First-principles data

## clean Rh(111), surface Rh atom (bonded to 9 Rh, and to Zn of the adsorbate; level with the adsorbate-free surface's top heavy atom; one of 3 alike) beside the adsorbed product of the step ZnEt* → Zn* + Et* (earlier: ZnEt2 dissociates at its bond to Et), coverage 1.01 per nm²
PBEsol ΔSCF on r2SCAN+rVV10 geometries results
remark: its lab check passed, but had no case like this; the product may have lower forms
core-level Rh 3d5/2 binding energy (from the Fermi level, calibrated to one measured line): 306.76 eV
core-level Rh 3d5/2 binding-energy shift (relative to the substrate's own line): -0.46 eV